At the SevenNet-0 (machine-learned potential) level, AgCuF6 (R-3) (+2.4% biaxial strain in the (11-20) plane) shows an energy relative to the unstrained cell of 2.695 meV/atom and a mean in-plane stress, positive in tension of 1.257 GPa.
According to r²SCAN, orthorhombic Ir5Ta3 (Amm2, no. 38) has a lowest optical phonon at the zone centre (negative if imaginary) of 81.31 cm⁻¹.
At the GFN1-xTB (tight binding) level, tetragonal B5N4As (I-4, no. 82) shows a mean electron mass of 0.69 m_e.
At the HSE06 level, tetragonal Cu4Rh (I4/m, no. 87) shows a bulk modulus of 152 GPa.
According to r²SCAN, tetragonal InAlLi2Se4 (I-4, no. 82) has an energy of formation of -1.16 eV/atom.
At the vdW-DF-cx level, tetragonal InZnY2 (P4/mmm, no. 123) shows a bulk modulus of 65 GPa.
According to LDA, cubic Co4NiNb (F-43m, no. 216) has a net moment of 0.65 μB/atom.
At the r²SCAN+rVV10 level, tetragonal Ni2CuMo (I-4m2, no. 119) shows an energy of formation of 0.15 eV/atom.